DFT results

Q: What does r2SCAN+rVV10 give for triclinic C28H28Br2N2O12 in P-1?
A: The hull distance is 202 meV/atom, the crystal binding energy relative to isolated atoms is 4.96 eV atom⁻¹ and the density is 1.77 g/cm³.

Task: estimate the r2SCAN result for tetragonal V2PuSrO8 in I-4m2.
Answer: hull distance 0.0 meV/atom, crystal binding energy relative to isolated atoms 6.11 eV atom⁻¹, density 5.44 g/cm³ and E_form (SOC) -3.030 eV atom⁻¹

Task: estimate the r2SCAN+SOC result for monoclinic Sc2BiTl3Se6 in C2/m.
Answer: electronic band gap at the r2SCAN+SOC level 0.33 eV

Task: estimate the r2SCAN result for Zr3Pd2In in P4/mmm.
Answer: N(E_F) 0.79 per eV per atom

Q: What does r2SCAN give for monoclinic In3ZnAg6 in P21/m?
A: The N(E_F) is 0.26 per eV per atom.

Q: What does r2SCAN give for tetragonal PdNi2V in I4/mmm?
A: The ε″ (interband, 0.5 eV) is 38, the ε″ (interband, 0.75 eV) is 50, the ε″ (interband, 1 eV) is 48, the ε″ (interband, 1.25 eV) is 55, the ε″ (interband, 1.5 eV) is 45 and the ε″ (interband, 2 eV) is 53.

Task: estimate the r2SCAN result for tetragonal ZnCu2Ca3 in P4/mmm.
Answer: average Bader volume of Ca 15.0 Å³, average Bader volume of Cu 30.0 Å³ and average Bader volume of Zn 31.8 Å³

Task: estimate the r2SCAN+U result for triclinic V3FeMg2O11 in P-1.
Answer: band-gap shift per unit pressure -11.0 meV/GPa, theoretical hydrostatic deformation potential of the gap (dE_g/dlnV) 1.36 eV, theoretical hydrostatic deformation potential of the lowest direct gap (dE/d ln V) 0.94 eV, volume scaling exponent of the magnetic moment 0.05 and bulk modulus 124 GPa

Task: estimate the r2SCAN result for the Mössbauer signal from 197Au nuclei in cubic ZnAuAgZr in F-43m.
Answer: quadrupole splitting (QS) at the Au site 0.00 mm/s

Task: estimate the r2SCAN result for tetragonal GaZn4Ag3La2 in P-4m2.
Answer: occupation n_3d per Zn atom 10, centroid of the occupied Zn 3d PDOS (E_F = 0) -7.43 eV, occupation n_4s per Ga atom 1.4, centroid of the occupied Ga 4s PDOS (E_F = 0) -6.21 eV, occupation n_4p per Ga atom 3.0 and centroid of the occupied Ga 4p PDOS (E_F = 0) -2.43 eV

Task: estimate the r2SCAN result for tetragonal Ga3Pt4PdBa2 in P-4m2.
Answer: unscreened intraband plasma energy 3.93 eV, minimum unscreened plasma energy over polarizations 2.10 eV, ħω of the lowest plasmon 11.82 eV, plasmonic quality factor −ε_1/ε_2 at 633 nm 0.13, solar absorptivity of the opaque material 41 % and visible light transmittance of a 10 nm film 34 %

Task: estimate the r2SCAN+rVV10 result for tetragonal ZnCaSb2 in I4/mmm.
Answer: electric field gradient V_zz at Ca 0.55 ×10²¹ V/m², quadrupole asymmetry parameter for calcium 0.00, magnitude of the Ca quadrupole coupling constant 0.546 MHz, maximum calcium nuclear quadrupole resonance (NQR) frequency 0.117 MHz, electric field gradient V_zz at Zn -1.28 ×10²¹ V/m² and quadrupole asymmetry parameter for zinc 0.00

Q: What does HSE06 give for monoclinic AgGe2BO6 in C2/c?
A: The theoretical energy band gap is 3.57 eV.

Q: What does r2SCAN give for orthorhombic NiHoGe2 in Cmcm?
A: The bulk modulus K is 113 GPa.

Task: estimate the r2SCAN result for cubic NbAmRa2O6 in Fm-3m.
Answer: hull distance 0.0 meV/atom, crystal binding energy relative to isolated atoms 5.99 eV atom⁻¹, density 9.03 g/cm³ and E_form (SOC) -3.144 eV atom⁻¹

Task: estimate the r2SCAN+U result for sillenite-type VBi12O20.
Answer: average Bader volume of Bi 20.4 Å³, average Bader volume of V 7.4 Å³ and average Bader volume of O 14.4 Å³